free-standing (001) slab of tetragonal (P42/nmc) ZrO2 with 2 cation layers, indexing cell: 3.6 × 3.6 × 5.2 Å, in-plane lattice: relaxed, reference area: as cut, surfaces: bare
functional: r2SCAN on r2SCAN+rVV10 geometries
remark: not checked against measurements
surface energy (mean of both faces): 0.75 J/m²
excess energy over the monoclinic bulk crystal (space group P21/c): 683.8 meV per cation
energy of the parent bulk crystal relative to the bulk monoclinic (P21/c) phase: 79.8 meV per cation
magnitude of the vacuum potential step across the slab: 0.00 eV

free-standing (001) slab of tetragonal (P42/nmc) HfO2 with 6 cation layers, Miller indices referred to a 3.6 × 3.6 × 5.2 Å cell, NH substituted for O, 2 per 25 Å² surface cell on each side
functional: r2SCAN+rVV10
remark: not checked against measurements; it may have no barrier to the lower form; only metastable
surface energy (mean of both faces, relative to the crystal and free NH3 and H2O at 0 K): 3.14 J/m²
E − E_ref (ref.: bulk monoclinic P21/c with isolated NH3 and H2O at 0 K): 959.3 meV per cation
ΔE per O → NH substitution vs. the bare slab (NH3 in, H2O out, negative if favorable): 1.087 eV
ΔE above the lowest-energy configuration found for the same film: 28 meV per cation

free-standing (110) slab of tetragonal (P42/nmc) Hf0.5Zr0.5O2 with 4 cation layers, indices based on a 3.6 × 3.6 × 5.2 Å unit cell, Hf and Zr ordered on alternate planes, no adsorbates, symmetry fixed
functional: HSE06 on r2SCAN+rVV10 geometries
remark: not checked against measurements; keeps its phase only while its symmetry is held
surface energy (mean of both faces): 2.02 J/m²
excess energy over the monoclinic bulk crystal (space group P21/c): 953.1 meV per cation
magnitude of the vacuum potential step across the slab: 0.00 eV

Mo (space group Im-3m), (110) surface
functional: RPBE//rev-vdW-DF2
remark: not checked against measurements
surface energy: 2.59 J/m²
measured: Mo (Im-3m): mean surface energy 1.96 J/m² (solid at melting point)

a free-standing (110) film of 4 cation layers cut from rutile (P42/mnm) TiO2, at -2% biaxial strain, bare
functional: LDA on r2SCAN+rVV10 geometries
remark: not checked against measurements
surface energy (mean of both faces, relative to the equally strained crystal): 0.72 J/m²
magnitude of the vacuum potential step across the slab: 0.00 eV

substrate-free film of 5 cation layers cut parallel to (001) from crystalline SnO2 of the α-PbO2 structure type (Pbcn), pristine surface, indexed using lattice parameters 4.7, 5.7 and 5.2 Å
functional: r2SCAN on r2SCAN+rVV10 geometries
remark: not checked against measurements
surface energy (mean of both faces): 1.67 J/m²
ΔE vs. bulk rutile (P42/mnm): 613.8 meV per cation
ΔE_bulk of the parent crystal vs. rutile (P42/mnm): 50.4 meV per cation
magnitude of the vacuum potential step across the slab: 0.00 eV

intermetallic Al3Ta (space group I4/mmm), (101) slab, outer planes as cut: Al/Al/Ta/Al at depths of 0.0/0.9/1.8/2.6 Å, axes: 3.8 × 3.8 × 8.6 Å
functional: optB88-vdW//rev-vdW-DF2
remark: not checked against measurements
surface energy (at mid-range chemical potentials): 1.84 J/m²

TiSi2 (titanium silicide) (space group Fddd), (001) slab, axes: 4.8 × 8.3 × 8.5 Å
functional: optB88-vdW//rev-vdW-DF2
remark: not checked against measurements; in this method the crystal is unstable against its neighbouring phases
surface energy: 1.99 J/m²

Ag (space group Fm-3m), (775) slab, unreconstructed (111) vicinal
functional: r2SCAN+rVV10 on rescaled PBEsol geometries
remark: not checked against measurements
surface energy: 1.24 J/m²
measured: Ag (Fm-3m): mean surface energy 1.14 J/m² (crystal-vapour)

NbSi2 (niobium silicide) (space group P6422), (10-11) slab, outer planes as cut: Si/Si/Si/Si at depths of 0.0/0.6/0.7/1.3 Å
functional: r2SCAN+rVV10//rev-vdW-DF2
remark: not checked against measurements
surface energy (at mid-range chemical potentials): 2.43 J/m²

unsupported ZnO(100) film (NaCl structure, Fm-3m, 12 cation layers), pristine surface
functional: LDA on r2SCAN+rVV10 geometries
remark: not checked against measurements
surface energy (mean of both faces): 0.97 J/m²
E_rel (ref. bulk WZ, P63mc): 307.8 meV per cation
energy of the crystal that it was cut from relative to the bulk wurtzite (P63mc) phase: 216.6 meV per cation
magnitude of the vacuum potential step across the slab: 0.00 eV

intermetallic RhAl (space group Pm-3m), (211) slab
functional: RPBE//rev-vdW-DF2
remark: not checked against measurements
surface energy: 1.87 J/m²

intermetallic RuAl (space group Pm-3m), (100) slab, outer planes as cut: Ru/Al/Ru/Al at depths of 0.0/1.5/3.0/4.5 Å
functional: rev-vdW-DF2
remark: not checked against measurements
surface energy (at mid-range chemical potentials): 3.98 J/m²
surface energy (Al-poor limit): 3.79 J/m²
surface energy (Al-rich limit): 4.17 J/m²

intermetallic CuAl2 (space group I4/mcm), (310) slab, outer planes as cut: Al/Al/Al/Al at depths of 0.0/0.1/1.3/1.4 Å, axes: 6.0 × 6.0 × 4.9 Å
functional: RPBE//rev-vdW-DF2
remark: not checked against measurements
surface energy (at mid-range chemical potentials): 1.05 J/m²

CoSi2 (cobalt silicide), (335) slab, CaF₂ structure, non-reconstructed, cut off-axis from (111), complete Si–Co–Si sandwich atop each terrace, step-edge termination with the next-to-lowest PBEsol energy midway between the Si-rich and Co-rich limits, fewest neighbors on Si (5), no excess of either element
functional: RPBE on rescaled PBEsol geometries
remark: not checked against measurements
surface energy: 1.64 J/m²

free-standing fluorite-type CeO2 (Fm-3m) nanosheet with (111) faces and 5 cation layers, H2O adsorbed on both faces, 7 per 51 Å² on each
functional: LDA on r2SCAN+rVV10 geometries
remark: the same calculation in r2SCAN+rVV10 missed its lab check
surface energy (mean of both faces, relative to the crystal and free H2O at 0 K): -1.37 J/m²
[E(slab + n H2O) − E(bare slab) − n E(H2O)]/n: -1.086 eV